DFT results

HISS run on 24R-SiC in R3m finished: theoretical largest energy gap near the Fermi level = 3.141 eV, theoretical HOMO-LUMO gap = 3.141 eV; vs measured: band gap 2.73 eV (24R, indirect, exciton energy gap, free-exciton binding energy not added, low temperature, optical absorption and luminescence)
HSE06+D3(BJ) run on triclinic CuN3C3H4Cl in P-1, No. 2, neutral interstitial Cu (Cu_i), 24-site supercell finished: theoretical largest energy gap near the Fermi level = 1.460 eV, theoretical HOMO-LUMO gap = 1.314 eV, net spin magnetisation per cell = 1 μB, largest local spin magnetic moment μ_spin = 0.266 μB
PBEsol run on tetragonal NiTa2O6 in P4_2/mnm, No. 136, Mg-on-Ni substitution (Mg_Ni), 1/4 substitution finished: theoretical largest energy gap near the Fermi level = 0.882 eV, theoretical HOMO-LUMO gap = 0.882 eV
HSE06+D3(BJ) run on Hf2Sn3S4Se6 in P3m1, neutral Hf vacancy (next to 6 S), 45-atom cell finished: theoretical largest energy gap near the Fermi level = 0.203 eV, theoretical HOMO-LUMO gap = 0.203 eV
DD-r2SCANH run on spinel Ni2GeO4, Sn-on-Ni substitution (Sn_Ni), with 25% tin (remark: doubtful: the moment doesn't fit the electron count, so bands are partly filled on this k-mesh) finished: theoretical largest energy gap near the Fermi level = 1.159 eV, theoretical HOMO-LUMO gap = 0.000 eV, net spin magnetisation per cell = 5.184 μB, largest local spin magnetic moment μ_spin = 1.622 μB
r2SCAN+D4 run on monoclinic SrCa5O6 in C2/m, No. 12 finished: theoretical largest energy gap near the Fermi level = 4.102 eV, theoretical HOMO-LUMO gap = 4.102 eV
HSE06 run on wurtzite InSb in P6_3mc, No. 186 finished: theoretical largest energy gap near the Fermi level = 0.343 eV, theoretical HOMO-LUMO gap = 0.343 eV; vs measured: InSb (sphalerite, F-43m): band gap 0.18 eV (at Γ)
r2SCAN+rVV10 run on cubic MgInCl3 in Pm-3m, No. 221, neutral Mg-on-In antisite (Mg_In), 40-site supercell (remark: doubtful: the cell's symmetry or starting geometry may have kept it from a lower structure) finished: theoretical largest energy gap near the Fermi level = 1.725 eV, theoretical HOMO-LUMO gap = 1.599 eV
r2SCAN+rVV10 run on monoclinic LaYTl2S4 in P2/m, No. 10 finished: theoretical largest energy gap near the Fermi level = 1.879 eV, theoretical HOMO-LUMO gap = 1.879 eV
r²SCAN run on Ga5AlN5P in Cm, C substituting for N (site 4 of 5), 6.67% C finished: theoretical largest energy gap near the Fermi level = 0.456 eV, theoretical HOMO-LUMO gap = 0.000 eV
PBEsol run on hexagonal LaYO3 in P6/mmm, No. 191, N-on-O substitution (N_O), 1/18 substitution (remark: doubtful) finished: theoretical largest energy gap near the Fermi level = 0.748 eV
HSE06 run on triclinic In4Al3P2As5 in P1, No. 1 finished: theoretical largest energy gap near the Fermi level = 1.523 eV, theoretical HOMO-LUMO gap = 1.523 eV
HSE06 run on monoclinic CsRbAgSb in P2_1/m, No. 11, neutral vacant Rb site (Va_Rb), 32-site supercell finished: theoretical largest energy gap near the Fermi level = 1.523 eV, theoretical HOMO-LUMO gap = 0.000 eV, net spin magnetisation per cell = 1 μB, largest local spin magnetic moment μ_spin = 0.173 μB
TPSS run on orthorhombic In2AlAs3 in C222_1, No. 20 finished: theoretical largest energy gap near the Fermi level = 0.555 eV, theoretical HOMO-LUMO gap = 0.555 eV
HSE06 run on trigonal GaBNP in P3m1, No. 156, neutral interstitial Ga (Ga_i), 36-site supercell finished: theoretical largest energy gap near the Fermi level = 0.383 eV, theoretical HOMO-LUMO gap = 0.000 eV
HISS run on Cs2Sr2AsSb in P4mm finished: theoretical largest energy gap near the Fermi level = 1.996 eV, theoretical HOMO-LUMO gap = 1.996 eV
GW (G₀W₀@HSE06) run on 2H-WSe2 in P63/mmc, Pt substituting for W, 1 in 8 finished: theoretical largest energy gap near the Fermi level = 0.733 eV, theoretical HOMO-LUMO gap = 0.733 eV; vs measured: WSe2 (P63/mmc): band gap 1.2 eV (n-type)
HSE06 run on monoclinic B6As5Sb in Pm, No. 6, neutral vacant As site (Va_As) (site 4 of 5), 48-site supercell finished: theoretical largest energy gap near the Fermi level = 0.562 eV, theoretical HOMO-LUMO gap = 0.000 eV, net spin magnetisation per cell = 1 μB, largest local spin magnetic moment μ_spin = 0.215 μB
HSE12 run on monoclinic NaPb2O6I in P2_1/c, No. 14, S-on-O substitution (S_O) (site 3 of 3), 1/24 substitution finished: theoretical largest energy gap near the Fermi level = 3.928 eV, theoretical HOMO-LUMO gap = 3.928 eV
HSE06 run on Y2LuScO6 in P-6m2, N substituting for O (next to 3 Lu), 1 in 18 (remark: doubtful) finished: theoretical largest energy gap near the Fermi level = 2.634 eV
HSE06 run on CaMnC2O6 in R-3 finished: theoretical largest energy gap near the Fermi level = 5.330 eV, theoretical HOMO-LUMO gap = 5.330 eV, largest local spin magnetic moment μ_spin = 4.615 μB
r2SCAN-L run on tetragonal Cu2GaAlS4 in I-42m, No. 121 finished: theoretical largest energy gap near the Fermi level = 1.105 eV, theoretical HOMO-LUMO gap = 1.105 eV
HSE06 run on triclinic K2WO3S in P-1, No. 2 finished: theoretical largest energy gap near the Fermi level = 4.734 eV, theoretical HOMO-LUMO gap = 4.734 eV
B1WC run on orthorhombic Li5NBr2 in Immm, No. 71, Te-on-Br substitution (Te_Br), 1/8 substitution finished: theoretical largest energy gap near the Fermi level = 2.229 eV, theoretical HOMO-LUMO gap = 0.566 eV, net spin magnetisation per cell = 1 μB, largest local spin magnetic moment μ_spin = 0.232 μB